Simulation summary

crystal, space group, case, functional, remark, highest phonon wavenumber at q = 0 (without LO–TO splitting) [cm-1], expt.
Cu3PS4, Pmn21, +1.6% biaxial strain in the (001) plane, DFT (PBEsol), without LO-TO splitting, 478, "unstrained Cu3PS4 (Pmn21): highest zone-centre phonon = 539 cm⁻¹ (298 K, A' mode, IR and Raman)"